Calculated properties

Cd2Si2BiP3 (space group C2); r²SCAN+rVV10; net magnetization 0.00 μ_B/atom
ScCoGe (space group Pnma); r²SCAN; net magnetization 0.00 μ_B/atom
magnesium cadmium selenide Mg₂Cd₃Se₅ (space group Cmc2₁); r²SCAN+rVV10; net magnetization 0.00 μ_B/atom
AgMg15Hf8O32 (space group Cm); r²SCAN (remark: the magnetic order is undecided); net magnetization 0.02 μ_B/atom
magnesite (magnesium carbonate); r²SCAN; net magnetization 0.00 μ_B/atom
BiAlSe3 (space group Cmc21); r²SCAN+rVV10; net magnetization 0.00 μ_B/atom
V₂₀PtSi₄C₇ (space group Cmm2); r²SCAN; net magnetization 0.00 μ_B/atom
Fe-Ir-Al compound FeIrAl₂ (space group P4/mmm); r²SCAN; net magnetization 0.00 μ_B/atom
Ag-Al compound Ag₇Al₂ (space group P3̄m1); r²SCAN; net magnetization 0.00 μ_B/atom
TcCo5Al2 (space group I4/mmm); r²SCAN; net magnetization 1.01 μ_B/atom
titanium monotelluride (space group P6₃/mmc); r²SCAN+rVV10; net magnetization 0.00 μ_B/atom
CrB-type SrGe (space group Cmcm); r²SCAN+rVV10; net magnetization 0.00 μ_B/atom